ordered AlAs0.5P0.5 (R3m, rhombohedral)
functional: PBE+D3
conduction-band effective mass: 0.32 m_0

Ba2LaNbS6 (C2/m), -0.8% biaxial strain in the (001) plane
functional: DFT-PBE
conduction-band effective mass: 0.49 m_0

ordered Sc0.4In0.2Al0.4N (I4/mmm, tetragonal), -2% uniaxial strain along [001]
functional: DFT-PBEsol
conduction-band effective mass: 0.29 m_0

Ge1 S2 Sb2 Te2 (R3m, rhombohedral), +1% biaxial strain in the (0001) plane
functional: rVV10
remark: doubtful
conduction-band effective mass: 0.81 m_0

SnGe2Si3N8 (Pm), +3.6% biaxial strain in the (001) plane
functional: DFT-PBE
conduction-band effective mass: 0.34 m_0

LaBiFe2O6 (R3), -4.5% biaxial strain in the (11-20) plane
functional: TPSS
conduction-band effective mass: 1.36 m_0

ordered BaZr0.5Ti0.5O3 (Fm-3m, cubic), +1% uniaxial strain along [110]
functional: DFT-PBEsol
remark: doubtful: the result may have an error that comes from the set-up or the analysis
conduction-band effective mass: 0.59 m_0

ordered Sn0.5Ge0.5Si2N4 (Pm, monoclinic)
functional: DFT-r2SCAN
conduction-band effective mass: 0.45 m_0

ordered GeS0.5Se0.5 (Pmn2_1, orthorhombic)
functional: r2SCAN+rVV10
remark: doubtful
conduction-band effective mass: 0.32 m_0

ordered Ga0.25Al0.75P0.5As0.5 (Pm, monoclinic), +2.4% uniaxial strain along [001]
functional: DFT-PBEsol
remark: doubtful
conduction-band effective mass: 0.28 m_0

Cd1 Cu2 Te4 Ti1 (I-42m, tetragonal), +0.5% uniaxial strain along [110]
functional: DFT-PBE
remark: doubtful
conduction-band effective mass: 0.76 m_0

Cd1 O6 Si2 Sn1 (C2/c, monoclinic)
functional: optB88-vdW
conduction-band effective mass: 1.72 m_0

Cu1 H4 O4 V1 (P-1, triclinic)
functional: rVV10
remark: doubtful: the gap is so narrow that the bands may be inverted
conduction-band effective mass: 4.43 m_0

ordered Mg0.25Zn0.75O (Amm2, orthorhombic)
functional: DFT-PBE
conduction-band effective mass: 0.22 m_0

ZrGeO4 (P-4m2)
functional: DFT-PBE
conduction-band effective mass: 0.26 m_0

C1 O3 Tl2 (C2/m, monoclinic), +3% biaxial strain in the (010) plane
functional: AM05
remark: doubtful
conduction-band effective mass: 0.55 m_0

ordered Ba0.5Sr0.5Hf0.5Ti0.5O3 (F-43m, cubic)
functional: DFT-PBE
conduction-band effective mass: 0.66 m_0

cadmium dolomite (Mg0.5Cd0.5CO3)
functional: PBE+D3(BJ)
conduction-band effective mass: 0.90 m_0

ordered Mg0.5Cd0.25Hg0.25Te (Cm, monoclinic), -1.5% biaxial strain in the (001) plane
functional: mBJ
conduction-band effective mass: 0.20 m_0

Al2B3N4P (Imm2), +1.12% shear strain between [001] and [100]
functional: DFT-PBE
conduction-band effective mass: 0.52 m_0

H2 O6 Te1 Zr1 (R-3, rhombohedral), at 4 GPa
functional: GLLB-SC
conduction-band effective mass: 1.13 m_0

S1 Se1 Zr1, sheet, +0.8% biaxial strain in its plane
functional: GLLB-SC
conduction-band effective mass: 0.48 m_0

O5 Ta2 (C2/m, monoclinic)
functional: DFT-PBEsol
remark: doubtful
conduction-band effective mass: 0.40 m_0

KNaBr2 (P-3m1)
functional: DFT-r2SCAN
conduction-band effective mass: 0.36 m_0

MgCdS2 (R-3m)
functional: PBE+D4
conduction-band effective mass: 0.29 m_0

ordered Zn0.5Cd0.5Se0.5Te0.5 (Pmm2, orthorhombic), +2% uniaxial strain along [010], other dimensions held
functional: PBE+D4
conduction-band effective mass: 0.06 m_0

ordered Cd0.5Zn0.5S0.5Se0.5 (P3m1, trigonal), +1.5% biaxial strain in the (0001) plane, other dimensions held
functional: PBEsol+D3
conduction-band effective mass: 0.09 m_0

Al1 As2 Ga2 P1 (Imm2, orthorhombic), +1% biaxial strain in the (001) plane, other dimensions held
functional: DFT-PBE
conduction-band effective mass: 0.06 m_0

Al1 As2 Ga2 Sb1 (I-4m2, tetragonal)
functional: DFT-PBEsol
remark: doubtful: the gap is so narrow that the bands may be inverted
conduction-band effective mass: 0.03 m_0

O1 Rb1 Tl1 (P4/nmm, tetragonal)
functional: DFT-PBEsol
remark: doubtful
conduction-band effective mass: 0.67 m_0

Au1 O2 Sb1 (P3m1, trigonal)
functional: DFT-PBEsol
remark: doubtful
conduction-band effective mass: 0.88 m_0

ordered Ge0.2Si0.8C (I-4, tetragonal)
functional: DFT-PBEsol
remark: doubtful
conduction-band effective mass: 0.29 m_0